Ru$_2$Si$_2$Y (I4/mmm, no. 139), (100) face, film 8.3 angstroms in thickness by rev-vdW-DF2 (remark: doubtful: the average over energy may be far from the value at the Fermi level itself, and can even change the other way) -> N(E) within ~0.2 eV of E$_F$ 0.753 states/eV per atom
AuPbY (F-43m, no. 216), (110) face, film 7.1 angstroms in thickness by DFT-PBE -> N(E) within ~0.2 eV of E$_F$ 0.942 states/eV per atom
CuNiS$_2$Se$_2$ (P2/m, no. 10), (110) face, film 8.7 angstroms in thickness by DFT-PBE -> N(E) within ~0.2 eV of E$_F$ 0.590 states/eV per atom
MoNbS$_4$ (Cm, no. 8), two-dimensional structure, 3 layers thick by DFT-r2SCAN -> N(E) within ~0.2 eV of E$_F$ 0.445 states/eV per atom
CoRh (R-3m, no. 166), (11-20) face, film 7.9 angstroms in thickness by DFT-PBE -> N(E) within ~0.2 eV of E$_F$ 1.395 states/eV per atom, spin polarization around the Fermi energy -34.27 %, maximum atom-resolved spin moment 2.066 μ_B
Ge$_2$Ti (Immm, no. 71), (010) face, film 7.0 angstroms in thickness by optB86b-vdW -> N(E) within ~0.2 eV of E$_F$ 0.646 states/eV per atom
NbSTe (R3m, no. 160), two-dimensional structure, 1-layer slab by DFT (LDA) -> N(E) within ~0.2 eV of E$_F$ 0.909 states/eV per atom
NiSiTa (F-43m, no. 216) by WC -> N(E) within ~0.2 eV of E$_F$ 0.723 states/eV per atom, average Fermi velocity 3.876 10⁵ m/s
AgPd$_3$ (I4/mmm, no. 139), (100) face, film 5.8 angstroms in thickness by DFT-PBEsol -> N(E) within ~0.2 eV of E$_F$ 1.274 states/eV per atom
Ge$_2$Si$_4$Ta$_3$ (C222, no. 21) by DFT-PBE (remark: doubtful) -> N(E) within ~0.2 eV of E$_F$ 0.351 states/eV per atom
AlCNb$_2$ MAX phase (P6$_3$/mmc, no. 194), (10-10) face, film 10.7 angstroms in thickness by DFT-PBEsol -> N(E) within ~0.2 eV of E$_F$ 0.580 states/eV per atom
B$_{12}$Zr (Fm-3m, no. 225), (001) face, film 7.4 angstroms in thickness by DFT-PBE -> N(E) within ~0.2 eV of E$_F$ 0.224 states/eV per atom
Ge$_2$Si$_2$TaW, (100)-oriented slab, about 8 Å thick, orientation given in the ordered crystal's axes, with zirconium in place of the outermost germanium by DFT-PBE (remark: doubtful) -> N(E) within ~0.2 eV of E$_F$ 0.608 states/eV per atom
Cu$_3$Sn (Pmmn, no. 59), (100) face, film 6.5 angstroms in thickness by DFT-r2SCAN -> N(E) within ~0.2 eV of E$_F$ 0.369 states/eV per atom
WC-type CTa, (11-20) face, film 4.5 angstroms in thickness by DFT (LDA) -> N(E) within ~0.2 eV of E$_F$ 0.566 states/eV per atom
AlC$_2$V (P3m1, no. 156) by DFT-PBE -> N(E) within ~0.2 eV of E$_F$ 0.212 states/eV per atom, G$_{VRH}$ 58.45 GPa, modulus of elasticity (Hill average) 156.6 GPa, elastic modulus C$_{11}$ 296.0 GPa, elastic modulus C$_{12}$ 212.1 GPa, elastic modulus C$_{13}$ 89.89 GPa
InN, (110)-oriented slab, thickness ≈ 8 Å, Ti substituted for the outermost In by RPBE -> N(E) within ~0.2 eV of E$_F$ 0.461 states/eV per atom, spin polarization around the Fermi energy 66.49 %, maximum atom-resolved spin moment 0.412 μ_B
Li2AgPb (F-43m), (110) surface, 4.7 Å film by DFT-PBEsol -> N(E) within ~0.2 eV of E$_F$ 0.444 states/eV per atom
CSn (Pnnm, no. 58) by DFT-PBEsol -> N(E) within ~0.2 eV of E$_F$ 0.100 states/eV per atom
Fe2SSe (P21/m), sheet, 3 layers by rVV10 (remark: doubtful) -> N(E) within ~0.2 eV of E$_F$ 0.616 states/eV per atom
HfTa2C3 (I4/mmm), (001) surface, 13.5 Å film by vdW-DF-cx -> N(E) within ~0.2 eV of E$_F$ 0.333 states/eV per atom
HfSe$_2$Te$_2$Zr (P2/m, no. 10) by r²SCAN+D3(BJ)-ATM+SOC -> N(E) within ~0.2 eV of E$_F$ 0.153 states/eV per atom
Ni2Ge (Pnma), (010) surface, 5.7 Å film by DFT-PBEsol -> N(E) within ~0.2 eV of E$_F$ 0.657 states/eV per atom
D022 Al$_3$Ta, (100) face, film 15.3 angstroms in thickness by DFT-r2SCAN -> N(E) within ~0.2 eV of E$_F$ 0.299 states/eV per atom
MnP-type PdSi (Pnma), (100) surface, 11.1 Å film by DFT-PBEsol -> N(E) within ~0.2 eV of E$_F$ 0.373 states/eV per atom
VAl (P4/mmm), (110) surface, 15.1 Å film by DFT-PBEsol -> N(E) within ~0.2 eV of E$_F$ 0.755 states/eV per atom
FeCo2, (0001) film, about 12 Å thick ({111} on the underlying cubic axes) by PW91 -> N(E) within ~0.2 eV of E$_F$ 1.192 states/eV per atom, spin polarization around the Fermi energy -71.98 %, maximum atom-resolved spin moment 2.479 μ_B
NiRu (P4/mmm, no. 123), (110) face, film 7.2 angstroms in thickness by DFT-PBEsol -> N(E) within ~0.2 eV of E$_F$ 1.717 states/eV per atom
FeB-type BMn (Pnma, no. 62), (001) face, film 4.1 angstroms in thickness by DFT-PBE (remark: doubtful) -> N(E) within ~0.2 eV of E$_F$ 0.405 states/eV per atom, spin polarization around the Fermi energy 38.69 %, maximum atom-resolved spin moment 3.081 μ_B
Mo (Im-3m), (110) surface, 15.5 Å film by DFT-r2SCAN -> N(E) within ~0.2 eV of E$_F$ 0.688 states/eV per atom
ReRu (R-3m), (11-20) surface, 9.5 Å film by LDA (VWN) -> N(E) within ~0.2 eV of E$_F$ 1.020 states/eV per atom
B2 AuMg (Pm-3m, no. 221), (110) face, film 4.6 angstroms in thickness by LDA (VWN) -> N(E) within ~0.2 eV of E$_F$ 0.524 states/eV per atom